r2SCAN+rVV10 run on a-SiO₂ with 4.1 surface OH sites per nm², band of the symmetric N-C stretch of CH3 bonded to N (one mode per cell) at the reacting site after the step O-H* + SiMe3(NMe2) → O-SiMe2(NMe2)* + CH4, cell covering 1.5 square nanometres (remark: one small patch, and a learned potential made the glass; the product may have lower forms) finished: mean length of the stretching bonds = 1.473 Å